crystal	system	theory	remark	result
bare Cu(100)	surface Cu atom (bonded to 8 Cu, and to C of the adsorbate; 0.1 Å above the adsorbate-free surface's top heavy atom; one of 2 alike) beside reacted InMe3 (split into CH3In (on Cu) and 2 × CH3 (on Cu)), coverage 0.99 per nm²	RPBE ΔSCF on r²SCAN+rVV10 geometries	its lab check passed, but had no case like this; other products may be lower	BE(Cu 2p3/2) relative to the Fermi edge with single-line experimental calibration 932.62 eV; XPS chemical shift of Cu 2p3/2 from the substrate component -0.19 eV
pristine Cu2O(111)	surface Cu atom (bonded to 2 H and O, and to B of the adsorbate; 0.5 Å below the adsorbate-free surface's top heavy atom) beside reacted B2H6 (rearranged), surface coverage 0.81 nm⁻²	HSE06 ΔSCF on r²SCAN+rVV10 geometries	its lab check passed, but had no case like this; another termination may be more stable; the surface is metastable, as it has a lower form; includes a rearrangement of the slab; its calibration, in a metal, may not carry over; other products may be lower; less sure for a transition metal in a compound	Cu 2p3/2 BE (vs. E_vac of the adsorbate-free surface, one-point calibration to experiment) 937.94 eV